First-principles data

## amorphous HfO2 with 6.7 F per nm², surface Hf atom (bonded to 3 O and 3 F, and to O of the adsorbate; 2.7 Å below the adsorbate-free surface's top heavy atom) beside intact adsorbed CO2, coverage 0.84 per nm²
HSE06 ΔSCF on r2SCAN+rVV10 geometries results
remark: its lab check passed, but had no case like this; one small patch, and a learned potential made the glass; the surface is metastable, as it has a lower form; its calibration, in a metal, may not carry over; a bond of the surface opens; less sure for a transition metal in a compound
core-level Hf 4f7/2 binding energy (from the vacuum level of the adsorbate-free surface, calibrated to one measured line): 22.78 eV